{"compound": "CoCu", "space_group": "P-6m2", "system": "neutral Vac_Cu, simulation box of 36 atoms", "method": "DFT (PBEsol)", "remark": "doubtful", "net spin moment of the cell [μB]": 27.05}
{"compound": "PbCdSeTe(11-20) slab", "space_group": "R3m", "system": "film 6.5 angstroms in thickness", "method": "DFT (PBE)", "ionization potential [eV]": 4.96}
{"compound": "rhombohedral antimony selenide", "system": "neutral Vac_Se (6-fold site), simulation box of 35 atoms", "method": "HSE06 hybrid DFT", "largest spin moment on one atom [μB]": 0.000}
{"compound": "Au2PbPSb", "space_group": "Amm2", "method": "PET-OMAD-S (machine-learned potential)", "volume [Å³ per atom]": 25.1}
{"compound": "PdNiGe2", "space_group": "P21/m", "method": "DFT (PBE)", "lattice constant a [Å]": 5.606, "lattice constant b [Å]": 3.557, "lattice constant c [Å]": 6.099, "density [g/cm³]": 8.475, "mean distance to the nearest neighbour [Å]": 2.420, "β of the conventional cell [°]": 90.28}
{"compound": "Pd2Ni2SiGe3", "space_group": "Pm", "system": "As_Si, substitution level 1/4", "method": "optB88-vdW", "density of states within about 0.4 eV of the Fermi level [states/eV per atom]": 0.354}
{"compound": "ScSbSTe2", "space_group": "R3m", "method": "optB88-vdW", "volume [Å³ per atom]": 28.6}
{"compound": "BaMoO3", "space_group": "Cmmm", "system": "ε_biaxial = +2%, strain plane (110) in the ordered-cell basis", "method": "rev-vdW-DF2", "density of states within about 0.4 eV of the Fermi level [states/eV per atom]": 0.415}
{"compound": "Ge2SiC(11-20) slab", "space_group": "R3m", "system": "film 7.1 angstroms in thickness", "method": "rSCAN", "calculated band gap [eV]": 0.00}
{"compound": "GST124", "space_group": "R3m", "system": "sheet, 2L", "method": "rev-vdW-DF2", "cleavage energy [J/m²]": 0.44}
{"compound": "In3GaSe2TeS", "space_group": "P31m", "method": "PBE+D3", "hole mass (harmonic mean over directions) [m_e]": 0.170}
{"compound": "antiperovskite Ca3SnO", "method": "DFT (PBE)", "bulk modulus [GPa]": 54}